Calculated properties

Formula, Space group, Functional, Result
wurtzite InN, P63mc, DFT-r2SCAN, mean Bader charge (In) 1.55 e; mean Bader charge (N) -1.55 e
Co2Ba2CsF11, #119, r2SCAN+U, mean Bader charge (Cs) 0.95 e; mean Bader charge (Ba) 1.75 e; mean Bader charge (Co) 1.97 e; mean Bader charge (F) -0.76 e